1. YZrTe2 (R-3m): r2SCAN density 6.55 g/cm³, energy above competing phases 267 meV/atom, cohesive energy 4.66 eV/atom, states at Fermi level 0.45 per eV per atom
2. ScCuSn (F-43m): r2SCAN density 6.34 g/cm³, energy above competing phases -134 meV/atom, cohesive energy 4.33 eV/atom, states at Fermi level 0.14 per eV per atom
3. KCoMn₂O₆ (No. 12): r²SCAN+U density 4.52 g/cm³, energy above competing phases 52 meV/atom
4. HgZnSe₂ (No. 122): r²SCAN+rVV10 density 6.92 g/cm³, energy above competing phases 17 meV/atom, cohesive energy 2.48 eV/atom
5. NaSrHgBi (No. 216): r²SCAN+rVV10 density 7.20 g/cm³, energy above competing phases -5 meV/atom, cohesive energy 2.30 eV/atom
6. TlBi2 (Cmmm), no spin: r²SCAN+rVV10 density 11.03 g/cm³, cohesive energy 2.48 eV/atom, states at Fermi level 0.469 per eV per atom
7. Os₂N (No. 194): r2SCAN density 19.31 g/cm³, cohesive energy 6.26 eV/atom, states at Fermi level 0.643 per eV per atom
8. AgGa₂Si₂AsP₄ (No. 5): r2SCAN density 4.14 g/cm³, energy above competing phases 36 meV/atom, cohesive energy 3.69 eV/atom
9. BiNiO₄ (No. 109): r²SCAN+U density 7.82 g/cm³, energy above competing phases 97 meV/atom
10. B-type gadolinia: r2SCAN density 8.33 g/cm³, energy above competing phases 21 meV/atom, cohesive energy 7.01 eV/atom; vs experiment: density 8.298 g/cm³ (monoclinic)
11. TiRuO₄ (No. 65): r2SCAN density 5.59 g/cm³, energy above competing phases 62 meV/atom, cohesive energy 5.92 eV/atom, states at Fermi level 0.10 per eV per atom
12. K₃Na₃CaMn₁₂Ga₄As₁₂Te₄ (No. 164): r2SCAN density 4.40 g/cm³, cohesive energy 3.21 eV/atom